Computed values

Task: estimate the PBEsol result for randomly distributed Al vacancies in cubic Mo3Al in Pm-3n (c = 3.1/100 per lattice site, or 12% relative to Al sites only).
Answer: typical nearest-neighbor distance d(Al–Al) 4.20 Å, typical distance d(Al–Mo) to the closest Mo atom 2.72 Å and typical nearest-neighbor distance d(Mo–Mo) 2.44 Å

Q: What does PBEsol give for Co65Al35 as a non-crystalline solid (melt-quenched, begun with parallel moments) (remark: one sample is partly crystalline; a learned potential made the glass)?
A: The typical d_NN(Al–Al) is 2.67 Å, the characteristic distance from Al to its nearest Co neighbour is 2.36 Å and the typical d_NN(Co–Co) is 2.33 Å.

Q: What does PBEsol give for randomly placed Al vacancies in RuAl in Pm-3m (6.1 per 100 lattice sites, or 12% of the Al sites)?
A: The typical nearest-neighbor distance d(Al–Al) is 2.87 Å, the typical distance d(Al–Ru) to the closest Ru atom is 2.53 Å and the typical nearest-neighbor distance d(Ru–Ru) is 2.82 Å.

Q: What does PBEsol give for antisite disorder in RhAl in Pm-3m (long-range order parameter 0.75, where 1 is ordered and 0 random)?
A: The typical nearest-neighbor distance d(Al–Al) is 2.72 Å, the typical distance d(Al–Rh) to the closest Rh atom is 2.50 Å and the typical nearest-neighbor distance d(Rh–Rh) is 2.76 Å.